| Formula | Space group | Method | Bulk modulus B_0 [GPa] |
|---|---|---|---|
| Zn2HfO4 | C2/m, #12 | DFT (r2SCAN) | 111 |
| Sr2PdBe | R3m, #160 | r2SCAN+rVV10 | 26 |
| TiIrGe | Ima2 | DFT (PBEsol) | 210 |
| FeCo14Ge | P4/mmm, #123 | DFT (r2SCAN) | 196 |
| Mg3Ag6Ga | P4mm, #99 | DFT (r2SCAN) | 79 |
| Nb2V2C3 | C2/m, #12 | DFT (r2SCAN) | 235 |
| Pa15GeN16 | Im-3m, #229 | DFT (PBEsol) | 224 |
| Cu2Au5Al | Pbam, #55 | DFT (r2SCAN) | 152 |
| CaMoO3 | Pnma, #62 | r2SCAN+U | 178 |
| Sc4ZrO | R-3m, #166 | DFT (r2SCAN) | 81 |
| Nd3SbO7 | Cmcm, #63 | DFT (r2SCAN) | 142 |
| Mg3MnTe4 | I-42m, #121 | r2SCAN+rVV10 | 40 |
| Gd2In3Sn3 | Pmmm, #47 | r2SCAN+rVV10 | 64 |
| CeZrIn6 | P4/mmm, #123 | r2SCAN+rVV10 | 72 |
| Ti2CO | R-3m, #166 | DFT (r2SCAN) | 239 |
| V5S4 | I4/m, #87 | DFT (LDA) | 162 |
| Y5Pd2Te2 | Cmce | r2SCAN+rVV10 | 68 |
| CdGa2Se2S2 | C2 | r2SCAN+rVV10 | 44 |
| Cu2ZnSnSe2S2 | Fmm2, #42 | DFT (r2SCAN) | 70 |
| Ca5Al2Si2N8 | Pbcn, #60 | DFT (r2SCAN) | 137 |
| Y3H2 | P63/mmc | r2SCAN+rVV10 | 56 |
| Y12Co6Te | Im-3 | DFT (r2SCAN) | 52 |
| TaReSi | Pnma, #62 | DFT (r2SCAN) | 251 |
| CaPtSb | Pnma | DFT (r2SCAN) | 91 |